DFT results

According to r²SCAN, the (103) surface of BaLa$_{2}$S$_{2}$F$_{4}$ (I4/mmm, no. 139) has a surface energy σ of 0.60 J/m2. At the r²SCAN level, the (10$\bar{1}$3) surface of Na$_{2}$Ba$_{2}$O (P6$_{3}$/mmc, no. 194) shows a surface energy σ of 0.27 J/m2. At the r²SCAN+rVV10 level, the (0001) surface of Bi$_{5}$Te$_{4}$ (P$\bar{3}$m1, no. 164) shows a surface energy σ of 0.25 J/m2. According to PBEsol, the (211) surface of InGa (P4/mmm) has a surface energy σ of 0.50 J/m2. At the r²SCAN level, the (111) surface of Ta$_{6}$WMnFe$_{8}$Sb$_{8}$ (F$\bar{4}$3m, no. 216) shows a surface energy σ of 1.88 J/m2. According to r²SCAN, the (11$\bar{2}$0) surface of Ca$_{6}$La$_{6}$ScGa$_{12}$Hf$_{6}$SbO$_{48}$ (R$\bar{3}$, no. 148) has a surface energy σ of 1.44 J/m2. According to r²SCAN+rVV10, the (010) surface of NbSbF10 (P-1) has a surface energy σ of 0.11 J/m2. At the r²SCAN level, the (100) surface of KV$_{4}$O$_{10}$F (Cmc2$_{1}$, no. 36) (differently terminated) shows a surface energy σ of 0.20 J/m2. According to r²SCAN+rVV10, the (21$\bar{3}$0) surface of SnSb$_{2}$Te$_{4}$ (P6$_{3}$mc, no. 186) has a surface energy σ of 0.43 J/m2. According to r²SCAN, the (10$\bar{1}$2) surface of LiCaCuSiS$_{4}$ (P3$_{1}$, no. 144) (remark: perhaps lowered by a distortion) has a surface energy σ of 0.49 J/m2. According to r²SCAN, the (11-20) face of ZnCuYAs2 (P3m1, No. 156) has a surface energy σ of 0.90 J/m2. At the r²SCAN+rVV10 level, the (10$\bar{1}$0) surface of Be$_{3}$TeSe$_{2}$ (P3$_{1}$, no. 144) shows a surface energy σ of 0.60 J/m2. At the r²SCAN level, the (11$\bar{2}$0) surface of ZnBe$_{4}$Se$_{5}$ (R3m, no. 160) shows a surface energy σ of 0.44 J/m2. According to r²SCAN+rVV10, the (10$\bar{1}$2) surface of BaAu$_{2}$ (P6/mmm, no. 191) has a surface energy σ of 0.83 J/m2. According to r²SCAN+rVV10, the (11$\bar{1}$) surface of TlV$_{3}$O$_{9}$ (Cc, no. 9) has a surface energy σ of 0.66 J/m2. According to r²SCAN, the (01-15) surface of CdGe8S (R3m) (remark: may be polar) has a surface energy σ of 0.96 J/m2. At the r²SCAN level, the (10-10) surface of DyCu2BS4 (P3121) shows a surface energy σ of 0.53 J/m2. According to r²SCAN, the (11$\bar{1}$) surface of Ba$_{3}$CaMg$_{5}$Bi$_{6}$ (Cm, no. 8) has a surface energy σ of 0.47 J/m2. At the r²SCAN level, the (115) surface of Cr$_{4}$C$_{3}$N (Fmm2, no. 42) (non-spin-polarized) shows a surface energy σ of 3.78 J/m2. At the r²SCAN level, the (110) surface of ZnS (P42/mnm) shows a surface energy σ of 0.47 J/m2. At the r²SCAN level, the (211) surface of CaCu$_{3}$Co$_{4}$O$_{12}$ (Im$\bar{3}$, no. 204) shows a surface energy σ of 1.40 J/m2. According to r²SCAN, the (110) surface of Ni4SiB (P4/nbm) (no spin) has a surface energy σ of 2.26 J/m2. According to r²SCAN, the (10$\bar{1}$1) surface of GaSnAsO$_{6}$ (P312, no. 149) (remark: may be polar) has a surface energy σ of 1.35 J/m2. According to r²SCAN, the (010) surface of Re$_{2}$RhB (Cmcm, no. 63) has a surface energy σ of 2.57 J/m2.